We ran r2SCAN+rVV10//rev-vdW-DF2 on the reaction SiHCl3* → SiHCl2* + Cl* on Si-terminated NbSi2(10-12) precovered with 11.7 F per nm² (1.53 nm² cell) (remark: the same calculation in rev-vdW-DF2 missed its lab check on clean surfaces' barriers; the surface itself rearranges; the layer rearranges into a lower form than its reference; the layer has a lower arrangement that the search missed; the barrier may be too high, as the path starts above the reactants' lowest state; counts from the reactant's rearranged layer; the top may be too high, as its layer is in a higher form than the reactant's; may include a further rebuilding of the surface) and found that its forward activation barrier from the adsorbed reactant is 1.71 eV.
We ran HSE06 on r2SCAN geometries on an O atom (bonded to 3 Ga; 2.95 Å from the defect) at interstitial H (charge +1; as a hydroxyl; nearest metals Ga at 2.4 Å, Ga at 2.4 Å, Ga at 2.6 Å, Ga at 2.7 Å and Ga at 3.4 Å) in non-crystalline Ga2O3 (remark: such values missed their lab check; a learned potential made the glass) and found that its ¹⁷O quadrupole coupling constant (C_Q) is 6.43 MHz.
When gas-phase PCl2(hmds) → PCl2 + hmds (hmds: bis(trimethylsilyl)amido) is calculated with ωB97M-V//ωB97X-D3(BJ) (remark: not checked against measurements), the bond dissociation energy D_0 is 3.72 eV.
When an AbbA CaB-stacked parallel CdCl2-on-GaSe heterobilayer (site order bottom to top, uppercase = anion, coherently strained layers) is calculated with r2SCAN+rVV10 (remark: not checked against measurements), the VBM energy at 0.21 of the way from Γ to K, with the vacuum level above the slab set to zero is -5.968 eV, the layer-resolved VBM weight (layer 1, numbered bottom to top) is 97 %, the layer-resolved VBM weight (layer 2, numbered bottom to top) is 3 %, the E_CBM(Γ) − E_vac (top side) is -3.760 eV, the layer-resolved CBM weight (layer 1, numbered bottom to top) is 55 % and the layer-resolved CBM weight (layer 2, numbered bottom to top) is 45 %.
When the aqueous oxidation of the Si-H bond of Si-H at a corner of a ten-atom cage cut from silicon and capped with H, as on a (111) face (a cluster model of silicon) by H2O2 with NH3 (3 further explicit waters, etchant at 1 mol/L, its parts already together, multistep oxidation) is calculated with ωB97M-V/SMD//B3LYP-D4 (remark: this method missed its lab check; probably too high, as this functional overestimates saddles with a long O-O bond), the Gibbs energy of activation at 25 °C taken as the largest increase from the reactants or any preceding minimum is 117.9 kJ mol⁻¹ and the log10 of the pseudo-first-order Eyring rate constant per bond in s⁻¹ at 25 °C and 1 mol/L preassociated etchant is -7.9.
We ran HSE06 on a Ta–Mg defect pair (Ta(Hf)–Mg(Hf)) in m-hafnium oxide (charge -2, spin 1/2, about C1 symmetry, nucleus: Hf with 7 O at 2.06 to 2.24 Å, 3.44 Å from the atom with the most spin) (remark: hardly checked against measurements for such a metal; the isotropic part lacks core polarization) and found that its ¹⁷⁷Hf Fermi contact hyperfine interaction is 11.1 MHz and its dipolar ¹⁷⁷Hf hyperfine coupling constant T (A∥ = a_iso + 2T) is 0.34 MHz.
When the homogeneous gas-phase protolytic reaction between B(CH3)2(OH) and H2O producing B(CH3)(OH)2 and CH4 is calculated with r2SCAN-D4//ωB97X-D3(BJ), the enthalpy change from reactants to products at 298 K is -133.9 kJ mol⁻¹.
We ran r2SCAN+rVV10 on a free-standing (001) slab of monoclinic (P21/c) HfO2 with 6 cation layers (2x1 cell, bare film, Ti-doped at 1 Hf sites, cell area 53 Å², dopants in the 2nd cation layer) (remark: not checked against measurements) and found that its average change in bond vectors upon doping, cation layer 1 counted from the surface near the dopants is 0.10 Å, its average change in bond vectors upon doping, cation layer 2 counted from the surface near the dopants is 0.13 Å, its average change in bond vectors upon doping, cation layer 3 counted from the surface near the dopants is 0.03 Å, its average change in bond vectors upon doping, cation layer 4 counted from the surface near the dopants is 0.01 Å, its average change in bond vectors upon doping, cation layer 5 counted from the surface near the dopants is 0.00 Å and its average change in bond vectors upon doping, cation layer 6 counted from the surface near the dopants is 0.00 Å.
We ran RPBE//rev-vdW-DF2 on the surface reaction Mo(CH2CHCH2)4_ads → Mo(CH2CHCH2)3(CH2CHCH)_ads + H_ads on Mo(110) with 9.1 × 10¹⁴ cm⁻² of preadsorbed NH (A = 1.75 nm²) (remark: the layer has a lower arrangement that the search missed; the layer rearranges into a higher form than its reference, and a lower one may exist; a lower path may have been missed; any barrier to entering the layer is left out) and found that its E_TS − E(gas-phase reactant) is 2.25 eV.
When the etch step (*O)2SiCl2 + HCl(g) + H2O(g) → (*O)SiCl3 + *OH + H2O(g) (HCl breaking the Si-O back bond, with H2O as the proton's relay; once the site has reacted with 1 HCl) on amorphous SiO2 with a surface OH density of 4.1 nm⁻² (at the Si atom initially bonded to two O (1.60, 1.61 Å) and two Cl (2.02, 2.04 Å), 1.61 Å bond cleaved, 1.45 nm² surface cell) is calculated with HSE06-D3(BJ)//r2SCAN+rVV10 with a CCSD(T) cluster correction (remark: not checked against measurements; a proton is already shared or passed in the adsorbed state; one patch of a glass that a learned potential made; one site of one small amorphous model; the surface is metastable, as it has a lower form), the E_coads (both molecules before reaction, negative when bound) is -0.99 eV.
We ran HSE06 on N_O defect near the interface between amorphous HfO2 and the amorphous InGa3Zn2O8 beneath it (distance to interface 1 = 1.1 Å, in a-HfO2, Hf coordination number 3) (remark: one site in one model; a metastable level; includes a wider rearrangement of the stack; not converged with the cell's size; this method missed its lab check) and found that its trap energy E_T − E_V for the +1/0 transition, with respect to the a-InGa3Zn2O8 valence band is 2.48 eV, its depth of the (+1/0) defect level below the conduction band edge of amorphous InGa3Zn2O8 is 0.38 eV, its trap energy E_T − E_V for the +1/0 transition, with respect to the a-HfO2 valence band is 1.93 eV and its depth of the (+1/0) defect level below the conduction band edge of amorphous HfO2 is 3.62 eV.
When interstitial Ga in a-SiCN:H with 21 at.% H (defect charge 0, ensemble average over cells) is calculated with HSE06 on r2SCAN geometries (remark: not checked against measurements; the glass is a bond-switching model; the guest binds to a flaw of the glass in some cells; charge or spin leaves the guest in some cells), the migration barrier over 10 Å from the lowest-energy site is 3.01 eV.
When the reaction (CH3)2NNH2* → N(CH3)2* + NH2* on Ir(111) precovered with 1.9 hfac per nm² (1.61 nm² cell, hfac: hexafluoroacetylacetonate) is calculated with r2SCAN+rVV10//rev-vdW-DF2 (remark: the same calculation in rev-vdW-DF2 missed its lab check on clean surfaces' barriers; any barrier to entering the layer is left out), the E_TS − E(gas-phase reactant) is -2.15 eV.
We ran r2SCAN with a full core hole on an O atom (neighbours Ga at 1.91 Å (which has 5 O), In at 2.09 Å (6 O), Zn at 2.09 Å (5 O), In at 2.29 Å (6 O)) in amorphous InGaZnO4 generated with a cooling rate of 3 K/ps (quenched sample no. 5, free of defects, convolved with a 1 eV broadening function, energies calibrated on the observed peak of ZnO) (remark: not checked against measurements; a learned potential made the glass) and found that its absolute height of the 1st of 3 peaks in the oxygen K-edge absorption spectrum is 0.92 Mb, its O K-edge XAS peak cross-section (peak 2 of 3) is 0.96 Mb and its O K-edge XANES peak cross-section (peak 3 of 3) is 0.71 Mb.
When a Si-on-C antisite defect in beta-silicon carbide (spin magnetic moments of 1 and 0 μB in charge states +1 and 0, respectively) is calculated with HISS (remark: from an extrapolated curve; such barriers missed their lab check, and real ones can be far lower), the ΔE_b for hole capture, q = 0 (classical, from potential energy curves along the configuration coordinate) is 0.01 eV.
When C on Si's site near the interface of SiO2 on 4H-SiC(11-20) (2.1 Å into the amorphous SiO2 from interface 2, at a site bonded to 4 O) is calculated with HSE06 (remark: one site in one model; this method missed its lab check), the one third of the trace of the 17O hyperfine tensor A, atom with the most spin, charge state +1 is -41.7 MHz.